{"formula": "unsupported (010) nanosheet comprising 2 cationic layers of m-ZrO2 (P21/c)", "case": "uncovered surfaces", "xc": "r2SCAN+rVV10", "remark": "not checked against measurements; it may have no barrier to the lower form; only metastable", "tensile surface stress along the 5.13 Å in-plane lattice vector (compression negative) [N/m]": 0.62, "diagonal component of the surface stress tensor perpendicular to the 5.13 Å lattice vector (tension taken as positive) [N/m]": 0.74, "magnitude of the shear component of the surface stress along the 5.13 Å axis [N/m]": 1.22}